DFT results

- Mo₂SeS₃, isolated sheet, uniaxial ε = +1.2% along the shortest lattice translation: DFT (PBE) elastic strain energy 1.384 meV/atom, σ_2D (uniaxial, tensile positive) 1.349 N/m
- rhombohedral Ta₂NbN₃ [R32, no. 155], (101̄0) biaxial strain, ε = -0.8%: SevenNet-l3i5 (machine-learned potential) elastic strain energy 3.082 meV/atom, average in-plane stress (tensile positive) -5.628 GPa
- monoclinic HfZrN₂ [C2/m, no. 12], (010) biaxial strain, ε = +2.4%: MACE-MPA-0 (machine-learned potential) elastic strain energy 18.23 meV/atom, average in-plane stress (tensile positive) 9.871 GPa
- rhombohedral CdZn₆Se₃Te₄ [R3m, no. 160], (0001) biaxial strain, ε = +2%: r2SCAN meta-GGA elastic strain energy 6.515 meV/atom, average in-plane stress (tensile positive) 1.956 GPa
- Ruddlesden-Popper Ba₃Zr₂S₇ [I4/mmm, no. 139], (001) biaxial strain, ε = -0.8%: PET-MAD-S 1.6 (machine-learned potential) elastic strain energy 1.530 meV/atom, average in-plane stress (tensile positive) -1.155 GPa
- In4As3P [P-43m], +1.6% biaxial strain in the (001) plane: GFN1-xTB (tight binding) elastic strain energy 2.048 meV/atom, average in-plane stress (tensile positive) 0.778 GPa
- monoclinic RhCu₂Al₆ [C2/m, no. 12], uniaxial strain ε = -1% along [100]: DFT (PBE) elastic strain energy 0.670 meV/atom, uniaxial stress (tension positive) -1.300 GPa
- hexagonal Ti₁₂In₂TlSn [P6̄m2, no. 187], uniaxial strain ε = +2.25% along [0001]: r²SCAN+SOC (remark: doubtful: it includes the strain energy of another functional's geometry) elastic strain energy 1.810 meV/atom